## cleavage of fluorine from surface-bound CCCHCCF, with CCCHCC and F both staying adsorbed, on θ-CuAl2(001) terminated by aluminum
harmonic transition-state theory on RPBE//rev-vdW-DF2 results
decadic logarithm of the forward rate coefficient in s⁻¹ at 200 °C: 8.3
decadic logarithm of the forward rate coefficient in s⁻¹ at 300 °C: 9.1
decadic logarithm of the forward rate coefficient in s⁻¹ at 400 °C: 9.7
log10 of the reverse rate constant in s⁻¹ at 300 °C, per site at unit coverages: -4.7